Simulation summary

Crystal  Space group  Method  Hill-averaged Poisson ratio  Isotropic aggregate V_P [km s⁻¹]  Transverse sound velocity v_t of the polycrystalline aggregate [km s⁻¹]  θ_D^el [K]
Ba2Ge  Fm-3m  r²SCAN  0.281  2.889  1.595  151.2
CsCl-type RuSc  -  GGA-PBEsol  0.335  5.534  2.759  366.9